Calculated properties

We ran HSE06 on Hf₆ZrN₇ (space group C2/m) and found that its N(E) within ~0.4 eV of E_F is 0.267 states/eV per atom. When the neutral Nb_Sc defect in ScNbPd₆ (space group P4/mmm) (32-atom cell) is calculated with AM05, the N(E) within ~0.4 eV of E_F is 0.778 states/eV per atom. We ran TM on a neutral O vacancy (site 1 of 4) in HfW2TiO8 (space group Imm2) (36-atom cell) and found that its N(E) within ~0.4 eV of E_F is 0.382 states/eV per atom. We ran r²SCAN on the Hg_Al defect in Ba₂Al (space group I4/mmm) (1 in 9) and found that its N(E) within ~0.4 eV of E_F is 0.837 states/eV per atom. When Ca₃Nb₃Ir₆AlZn₂ (space group F222) is calculated with LDA, the N(E) within ~0.4 eV of E_F is 0.615 states/eV per atom. We ran HSE06 on the neutral Ti_Ir defect in TiIr₂In (space group P4/mmm) (32-atom cell) and found that its N(E) within ~0.4 eV of E_F is 0.333 states/eV per atom. When a neutral Sn vacancy (site 3 of 3) in Sn3Ge13 (space group Cm) (48-atom cell) is calculated with PBEsol (remark: doubtful: a label or description may not fit the structure that was computed), the N(E) within ~0.4 eV of E_F is 0.165 states/eV per atom. We ran optB88-vdW on the K_Ba defect (next to 1 Cu and 3 Ga) in Ba₈CuGa₂ (space group C2/m) (12.5% K) and found that its N(E) within ~0.4 eV of E_F is 1.034 states/eV per atom.